First-principles data

1. diffusion of In along the (10-12)[1-210] symmetric tilt GB in hcp Ru: RPBE (remark: the same calculation in r2SCAN missed its lab check) energy of substitutional In relative to the lowest-energy In configuration there 0.00 eV, energy of the In–vacancy pair on the Ru lattice sites above the In ground-state configuration there 0.90 eV
2. In diffusion in bulk Rh: RPBE (remark: the same calculation in r2SCAN missed its lab check) energy of substitutional In relative to the lowest-energy In configuration there 0.00 eV, energy of the In–vacancy pair on the Rh lattice sites above the In ground-state configuration there 1.43 eV